Compound & Symmetry & Case & Theory & Remark & Result & experiment \\
\hline
Y2O2(O2) & C2/m & - & DFT-r2SCAN & - & κ$_{ph}$,a (300 K, r2SCAN BTE) 18.05 W/(m K); κ$_{ph}$(300 K) parallel to b from the Peierls–Boltzmann equation at the r²SCAN level 18.31 W/(m K); c-axis lattice thermal conductivity at 300 K from the Boltzmann transport equation with r2SCAN 15.83 W/(m K); mean free path above which phonons carry half of the heat at 300 K (Boltzmann transport, r²SCAN) 42.1 nm; isotropic average of the lattice thermal conductivity tensor at 300 K without isotopic disorder (phonon Boltzmann equation, r2SCAN meta-GGA) 17.49 W/(m K); proportion of heat-carrying phonon scattering due to four-phonon interactions in an r2SCAN BTE calculation at 300 K 3.6 % & - \\
Zr$_5$Sb$_3$S & P6$_3$/mcm & - & DFT-r2SCAN & - & atomic volume 21 Å^3/atom & - \\
Pd$_2$Te & Pnma & - & r2SCAN+rVV10 & - & crystal density 10.04 g/cm³; energy relative to the most stable decomposition products 27 meV/atom; atomization energy per atom 4.09 eV atom⁻¹; density of states at the Fermi level 0.48 per eV per atom & - \\
Ba$_4$Ce$_2$In$_2$O$_{11}$ & Pm & - & DFT-HSE06 & - & calculated band gap E$_g$ 3.7 eV & - \\
K$_2$Mg$_2$Si$_2$O$_7$ & P-31m & - & perturbation theory (r2SCAN) & - & optical dielectric constant (AMSET input) 2.8 & - \\
Ba2Al & C2/m & (401) surface & r2SCAN+rVV10 & - & workfunction 2.3 eV & - \\
YMn2Ge2 & I4/mmm & (112) slab & DFT-r2SCAN & - & surface energy 1.2 J/m^2 & - \\
hexagonal NiSb & - & - & revTPSS & - & crystal density 8.77 g/cm³; density of states at the Fermi level 0.53 per eV per atom & density 8.639 g/cm³ (breithauptite, X-ray density) \\
NbMo$_2$O$_6$ & P4$_2$/mnm & - & DFT-r2SCAN & - & shear modulus μ 91 GPa; modulus of elasticity 240 GPa & - \\
CaRh$_2$O$_4$ & Pnma & - & DFT-r2SCAN & - & lattice contribution to the thermal conductivity at 300 K, maximized over direction (Boltzmann equation, r2SCAN functional) 25.12 W/(m K) & - \\
Th$_2$C$_3$ & I-43d & - & DFT-r2SCAN & - & atomic volume 16 Å^3/atom & - \\
wolframite-type InTaO$_4$ & - & - & derived from AMSET without the carriers' screening of phonons (r2SCAN's bands fitted to HSE06's, with spin-orbit coupling), and from the phonons' Boltzmann equation (r2SCAN) & - & figure of merit zT at 600 K and optimal hole doping, with κ$_l$ scaled from its 300 K value 0.042 & - \\
ZnBeTe$_2$ & P-4m2 & - & r2SCAN+rVV10 & - & lattice contribution to the thermal conductivity at 300 K, maximized over direction (Boltzmann equation, r2SCAN functional) 22.65 W/(m K); increase in lattice thermal conductivity on isotopic purification at 300 K (dispersion-corrected r2SCAN) 9.5 % & - \\
Y$_4$GeS$_3$ & I4/mmm & - & phonons alone in r2SCAN, at 300 K & - & electronic mean free path ℓ at T = 300 K from r²SCAN, with any spin–orbit coupling correction included 8.8 nm; ρ$_{ph}$(300 K) from r2SCAN with any SOC correction 20.81 μΩ-cm & - \\
Ag$_5$B$_3$(310) surface & I4/mcm & - & DFT-r2SCAN & - & surface energy 0.5 J/m^2 & - \\
Ag$_3$CuS$_2$ & I4$_1$/a & - & DD-r2SCANH with spin-orbit coupling & - & calculated band gap E$_g$ 2.0 eV & Ag3CuS2 (jalpaite, I41/amd): band gap 1.05 eV (298 K, direct) \\
Co$_3$Ge$_2$Si & P1 & - & DFT-r2SCAN & - & atomic volume 12 Å^3/atom & - \\
Lu$_2$C & R-3m & - & DFT-r2SCAN & - & bulk modulus B 77 GPa & - \\
Rb$_4$SnO$_3$ & Pbca & - & HSEsol & - & calculated band gap E$_g$ 2.9 eV & - \\
WSi$_2$O$_6$ & C2/c & - & r2SCAN+U & the magnetic order is undecided & highest magnetic moment on any atom 0.91 μB; J$_s$ 0.21 T; energy by which FM order is favored over the best competing order 0.0 meV per magnetic atom & - \\
GaSiO$_3$ & I4$_1$/a & - & r2SCANh & - & magnetization M 0.0 μB/atom & - \\
Cu$_2$ZnSiSe$_3$S & Cm & - & DFT-r2SCAN & - & formation enthalpy -0.5 eV atom⁻¹ & - \\
cubic PbTiO$_3$ & Pm-3m & - & the Bethe-Salpeter equation (on r2SCAN's bands) & - & BSE binding energy of the lowest singlet exciton 0.081 eV; singlet–triplet energy gap ΔE$_{ST}$ 0.700 meV; energy difference ΔE between the first non-dark singlet state and the lowest singlet state 81 meV & - \\
Sr2ZnWO6 & I4/m & - & DFT-HSE06 & - & calculated minimum direct band gap 4.73 eV; calculated band gap with SOC 4.51 eV & - \\